First-principles data

Formula; Space group; Method; Result
trigonal RbNdCr2O8; P-3m1, no. 164; r²SCAN; "hole mass (in the ab plane) 3.0 m_e; hole mass (along c) 27 m_e"
trigonal Bi4SnSe7; P-3m1, no. 164; r²SCAN+rVV10; "hole mass (in the ab plane) 0.67 m_e; hole mass (along c) 0.80 m_e"
monoclinic BaIrCl6; C2/c, no. 15; r²SCAN+rVV10; "hole mass (normal to the ab plane) 4.2 m_e; hole mass (along a) 11 m_e; hole mass (along b) 13 m_e"
rhombohedral Cd3SnBr8; R-3m, no. 166; r²SCAN+rVV10; "hole mass (in the ab plane) 1.4 m_e; hole mass (along c) 2.9 m_e"
monoclinic Zn2Sn2Sb3P; C2, no. 5; r²SCAN+rVV10; "hole mass (at 18° from a) 0.11 m_e; hole mass (along b) 0.32 m_e; hole mass (at 18° from the normal to the ab plane) 1.4 m_e"
orthorhombic Sr2MgZrS5; Cmc21, no. 36; r²SCAN; "hole mass (along c) 0.50 m_e; hole mass (along a) 1.6 m_e; hole mass (along b) 1.9 m_e"
trigonal Tl2Cr2SnS6; P-31m, no. 162; r²SCAN; "hole mass (in the ab plane) 2.8 m_e; hole mass (along c) 0.20 m_e"
TlTeS3; C2/m; r²SCAN+rVV10; "hole mass (along [101]) 0.22 m_e; hole mass (at 14° from [10−1]) 0.64 m_e; hole mass (along b) 1.3 m_e"
monoclinic Rb3(AsF6)Cl2; C2/m, no. 12; r²SCAN; "hole mass (along b) 3.9 m_e; hole mass (along c) 4.8 m_e"
Fr2TiTe3O12; R-3m; r²SCAN; "hole mass (in the ab plane) 4.2 m_e; hole mass (along c) 1.8 m_e"
Mn2F7; C2/c; r²SCAN+U+rVV10; hole mass (at 22° from [101]) 0.39 m_e
Rb2PdS2; Immm; r²SCAN+rVV10; "hole mass (along a) 0.74 m_e; hole mass (along b) 1.7 m_e; hole mass (along c) 15 m_e"